DFT results

* high-temperature clinoenstatite (magnesium metasilicate), (001) surface plane, film thickness 9.8 Å: MACE-MPA-0+D3(BJ) (machine-learned potential) E_surf 1.3 J/m^2
* 4H-Ag [P63/mmc], (0001) surface, 16.7 Å film: DFT (PBE) E_surf 0.7 J/m^2; vs experiment: Ag (Fm-3m): mean surface energy = 1.1 J/m² (at the melting point)